Simulation summary

formula; space group; case; method; remark; result; experiment
zinc-blende ZnSe; F-43m; +3% uniaxial strain along [001], other dimensions held; DFT (LDA); doubtful; "mean high-frequency relative permittivity 7.617; long-wavelength index of refraction (isotropic average) 2.760"; unstrained ZnSe (zincblende, F-43m): electronic permittivity = 6.1, refractive index = 2.66 (wavelength within 546-633 nm)
Ga2Al4P3As3; P3m1; -; DFT-PBEsol; doubtful; "mean high-frequency relative permittivity 9.764; long-wavelength index of refraction (isotropic average) 3.125"; -
GaBAl4N6; Cm; -; r2SCAN+D3(BJ)-ATM; -; "mean high-frequency relative permittivity 4.590; long-wavelength index of refraction (isotropic average) 2.143"; -
AgAlSnSe4; I-4; -; DFT-PBEsol; doubtful; "mean high-frequency relative permittivity 8.878; long-wavelength index of refraction (isotropic average) 2.980"; -
CaTlSbCl6; P312; -; DFT-r2SCAN; -; "mean high-frequency relative permittivity 3.316; long-wavelength index of refraction (isotropic average) 1.821; signed birefringence (n_ε − n_ω) -0.047"; -
Li2CdSnTe2Se2; Fmm2; -; DFT-PBEsol; doubtful; "mean high-frequency relative permittivity 7.633; long-wavelength index of refraction (isotropic average) 2.763"; -
orthorhombic BaSi2; -; -; r2SCAN+D3(BJ); doubtful; "mean high-frequency relative permittivity 10.32; long-wavelength index of refraction (isotropic average) 3.213"; -
β-TaNO; -; -1% biaxial strain parallel to (001); r2SCAN+D3(BJ)-ATM; -; "mean high-frequency relative permittivity 7.919; long-wavelength index of refraction (isotropic average) 2.814"; -
ordered Cs0.5Rb0.5K2TeH; I4/mmm; uniaxial ε_[110] = -4.5%, ε_⊥ = 0; AK13; -; "mean high-frequency relative permittivity 3.091; long-wavelength index of refraction (isotropic average) 1.758"; -
RbSrCaO6I; R3; at p = 10 GPa; HLE16; -; "mean high-frequency relative permittivity 2.897; long-wavelength index of refraction (isotropic average) 1.702; signed birefringence (n_ε − n_ω) 0.005"; -
ScPdAs; F-43m; -; EV93; doubtful; "mean high-frequency relative permittivity 17.62; long-wavelength index of refraction (isotropic average) 4.198"; -
RbPtO6Br; P312; -; DFT-PBEsol; doubtful; "mean high-frequency relative permittivity 6.028; long-wavelength index of refraction (isotropic average) 2.455"; -
Cd2HgZn3Te6; P3m1; -; EV93; doubtful; "mean high-frequency relative permittivity 8.616; long-wavelength index of refraction (isotropic average) 2.935"; -
BeMg3S4; Cm; -; r2SCAN+D3(BJ)-ATM; -; "mean high-frequency relative permittivity 4.048; long-wavelength index of refraction (isotropic average) 2.012"; -
Li2TiN2; P-3m1; -; DFT-PBEsol; doubtful; "mean high-frequency relative permittivity 10.22; long-wavelength index of refraction (isotropic average) 3.198"; -
BeAg2I4; I-42m; -; DFT-PBEsol; -; "mean high-frequency relative permittivity 4.805; long-wavelength index of refraction (isotropic average) 2.192; signed birefringence (n_ε − n_ω) 0.005"; -
Ca2MgO3; P-3m1; -; DFT-r2SCAN; -; "mean high-frequency relative permittivity 3.453; long-wavelength index of refraction (isotropic average) 1.858; signed birefringence (n_ε − n_ω) -0.001"; -
LaSF; P63/mmc; -; r2SCAN+D4; -; "mean high-frequency relative permittivity 5.210; long-wavelength index of refraction (isotropic average) 2.283; signed birefringence (n_ε − n_ω) 0.050"; LaSF (P4/nmm): refractive index = 2.06 (at 589 nm, middle principal value)
Sr2MgSbAs; Cmc21; -; DFT-r2SCAN; -; "mean high-frequency relative permittivity 7.967; long-wavelength index of refraction (isotropic average) 2.822"; -
ordered Mo0.5W0.5O3; Pma2; -; DFT-PBEsol; doubtful; "mean high-frequency relative permittivity 6.030; long-wavelength index of refraction (isotropic average) 2.456"; -
HfZr2SiO8; I-42m; -; r2SCAN+D3(BJ)-ATM; -; "mean high-frequency relative permittivity 4.526; long-wavelength index of refraction (isotropic average) 2.127; signed birefringence (n_ε − n_ω) -0.076"; -
Sr4SbBiO; I4mm; -; DFT-PBEsol; doubtful: two programs disagree under PBEsol; "mean high-frequency relative permittivity 9.281; long-wavelength index of refraction (isotropic average) 3.046"; -
ordered NaHgTe0.5Se0.5; C2/m; -; DFT-PBEsol; doubtful; "mean high-frequency relative permittivity 8.383; long-wavelength index of refraction (isotropic average) 2.895"; -
YCd2SbO6; R3; -; GAM; -; "mean high-frequency relative permittivity 4.286; long-wavelength index of refraction (isotropic average) 2.070; signed birefringence (n_ε − n_ω) -0.054"; -